First-principles data

| Compound | Symmetry | Case | Method | Remark | Result |
|---|---|---|---|---|---|
| Sc1.8In0.2Si2O7 | C2/m | random alloy | r²SCAN | - | average Sc–O bond length 2.13 angstrom; average In–O bond length 2.17 angstrom |
| BaDy2PdO5 | P4/mbm | (101) surface, ending in Dy over 2 O, from the bulk band edges | r²SCAN | 4f levels left out | E$_{vac}$ − E$_{CBM}$ 1.72 eV |
| rhombohedral WCa$_{3}$O$_{6}$ | R$\bar{3}$ | Ni$_\text{W}$ defect, Wyckoff position 3a (0, 0, 0) | r²SCAN with HSE06 band edges | - | charge-state transition level (1+/0) referenced to the VBM 0.90 eV; charge-state transition level (1+/0) under the CBM 3.98 eV; charge-state transition level (1−/2−) referenced to the VBM 2.18 eV; charge-state transition level (1−/2−) under the CBM 2.69 eV; charge-state transition level (2−/3−) referenced to the VBM 4.25 eV; charge-state transition level (2−/3−) under the CBM 0.62 eV |
| triclinic ThS$_{2}$Br$_{2}$ | P$\bar{1}$ | - | r²SCAN+rVV10 | - | energy of exfoliation 11.9 meV Å⁻²; exfoliation energy per atom 56 meV atom⁻¹; single-layer ionization energy (IE) 6.44 eV |
| CsCl-type RuSi(111) surface | Pm$\bar{3}$m | half a plane of Si termination above Ru | r²SCAN | - | E$_{vac}$ − E$_{F}$ 4.59 eV |
| HfO2 | Pca21 | Sr on Hf's site next to Ti on Hf's site | r²SCAN | the host may rearrange around Sr_Hf–Ti_Hf(+2); the host may rearrange around Sr_Hf(+2) | binding energy of the complex for (Sr$_\text{Hf}$-Ti$_\text{Hf}$)$^{2+}$ formed from Sr$_\text{Hf}^{2+}$ + Ti$_\text{Hf}^{0}$ (positive means attraction) 0.49 eV |
| MgCdTe2 | R3m | (10-14) surface, ending in half a plane of MgCd over 2 Te, from the bulk band edges | HSE | - | IP 6.31 eV |
| monoclinic SrSi$_{7}$N$_{10}$(010) surface | Pc | N termination above Sr, 2 Si and 2 N | r²SCAN | - | surface energy γ 2.17 J m-2 |